Computed values

compound; space group; method; result
K5AgO2Te; P4/mmm; r²SCAN+rVV10 shifted to the HSE06 gap; "refractive index in the long-wavelength limit 1.81; optical permittivity ε_opt 3.27; index of refraction at 589 nm 1.89; long-wavelength birefringence 0.097; optical anisotropy Δn (589 nm) 0.125; Abbe number 13"
Tl2BrCl; Fm-3m; r²SCAN shifted to the HSE06 gap + spin-orbit coupling; "refractive index in the long-wavelength limit 2.40; optical permittivity ε_opt 5.74; index of refraction at 589 nm 2.60; energy at which direct absorption first reaches 1 per micrometre 2.34 eV; theoretical absorption edge offset above E_g 0.51 eV; energy at which direct absorption first reaches 10 per micrometre 3.52 eV"
Rb3Tl3SnO8; R-3m; r²SCAN shifted to the HSE06 gap; "refractive index in the long-wavelength limit 2.00; optical permittivity ε_opt 3.99; index of refraction at 589 nm 2.09; long-wavelength birefringence 0.133; optical anisotropy Δn (589 nm) 0.151; energy at which direct absorption first reaches 1 per micrometre 2.97 eV"
Ag2PtF6; R-3; r²SCAN+rVV10 shifted to the HSE06 gap; "refractive index in the long-wavelength limit 1.79; optical permittivity ε_opt 3.20; index of refraction at 589 nm 1.82; long-wavelength birefringence 0.089; optical anisotropy Δn (589 nm) 0.106; Abbe number 30"
CaBiS2F; P4/nmm; r²SCAN shifted to the HSE06 gap + spin-orbit coupling; "refractive index in the long-wavelength limit 3.96; optical permittivity ε_opt 15.7; index of refraction at 589 nm 4.19; long-wavelength birefringence 1.885; optical anisotropy Δn (589 nm) 1.871; energy at which direct absorption first reaches 1 per micrometre 0.57 eV"
BaCmSi4N7; P63mc; r²SCAN shifted to the HSE06 gap; "refractive index in the long-wavelength limit 2.18; optical permittivity ε_opt 4.77; index of refraction at 589 nm 2.24; long-wavelength birefringence 0.009; optical anisotropy Δn (589 nm) 0.011; Abbe number 32"
K2(HF)4(HF2)F; P21/c; r²SCAN shifted to the HSE06 gap; "refractive index in the long-wavelength limit 1.33; optical permittivity ε_opt 1.78; index of refraction at 589 nm 1.34; long-wavelength birefringence 0.018; optical anisotropy Δn (589 nm) 0.019; Abbe number 130"
LiTlNiF6; P42nm; r²SCAN+U shifted to the HSE06 gap; "refractive index in the long-wavelength limit 1.60; optical permittivity ε_opt 2.55; index of refraction at 589 nm 1.62; long-wavelength birefringence 0.043; optical anisotropy Δn (589 nm) 0.046; Abbe number 35"
SrHgZn2F8; I-4; r²SCAN shifted to the HSE06 gap; "refractive index in the long-wavelength limit 1.55; optical permittivity ε_opt 2.40; index of refraction at 589 nm 1.56; long-wavelength birefringence 0.003; optical anisotropy Δn (589 nm) 0.003; Abbe number 58"
NiPt3O8; R-3m; r²SCAN+rVV10 shifted to the HSE06 gap; "refractive index in the long-wavelength limit 2.83; optical permittivity ε_opt 7.98; index of refraction at 589 nm 3.41; long-wavelength birefringence 0.787; optical anisotropy Δn (589 nm) 1.415; energy at which direct absorption first reaches 1 per micrometre 1.98 eV"
Bi3WO7; C2; r²SCAN+U shifted to the HSE06 gap; "refractive index in the long-wavelength limit 2.58; optical permittivity ε_opt 6.67; index of refraction at 589 nm 3.02; long-wavelength birefringence 0.105; optical anisotropy Δn (589 nm) 0.678; energy at which direct absorption first reaches 1 per micrometre 1.72 eV"
Cs3VF8; P63mc; r²SCAN shifted to the HSE06 gap; "refractive index in the long-wavelength limit 1.63; optical permittivity ε_opt 2.67; index of refraction at 589 nm 1.08; long-wavelength birefringence 0.086; optical anisotropy Δn (589 nm) 1.467; energy at which direct absorption first reaches 1 per micrometre 1.76 eV"
K2PdS8O26; P-1; r²SCAN shifted to the HSE06 gap; "refractive index in the long-wavelength limit 1.60; optical permittivity ε_opt 2.56; index of refraction at 589 nm 1.62; long-wavelength birefringence 0.067; optical anisotropy Δn (589 nm) 0.077; Abbe number 47"
ZnMnGa4S8; C2; r²SCAN shifted to the HSE06 gap; "refractive index in the long-wavelength limit 2.31; optical permittivity ε_opt 5.32; index of refraction at 589 nm 2.40; long-wavelength birefringence 0.006; optical anisotropy Δn (589 nm) 0.007; Abbe number 18"
C17H19NO2S; Cc; r²SCAN+rVV10 shifted to the HSE06 gap; "refractive index in the long-wavelength limit 1.80; optical permittivity ε_opt 3.24; index of refraction at 589 nm 1.87; long-wavelength birefringence 0.289; optical anisotropy Δn (589 nm) 0.389; Abbe number 13"
Rb3Bi2SbTe6; C2/m; r²SCAN shifted to the HSE06 gap + spin-orbit coupling; "refractive index in the long-wavelength limit 3.59; optical permittivity ε_opt 12.9; index of refraction at 589 nm 4.12; long-wavelength birefringence 0.659; optical anisotropy Δn (589 nm) 0.391; energy at which direct absorption first reaches 1 per micrometre 1.09 eV"